DFT results

Q: What does DFT-r2SCAN give for rhombohedral Pd3S2 in R32, no. 155?
A: The vibrational Helmholtz free energy at 50 K is 32 meV atom⁻¹, the vibrational Helmholtz free energy at 100 K is 29 meV atom⁻¹, the vibrational Helmholtz free energy at 200 K is 10 meV atom⁻¹, the vibrational Helmholtz free energy at 298 K is -19 meV atom⁻¹, the vibrational Helmholtz free energy at 600 K is -150 meV atom⁻¹ and the vibrational Helmholtz free energy at 1000 K is -384 meV atom⁻¹.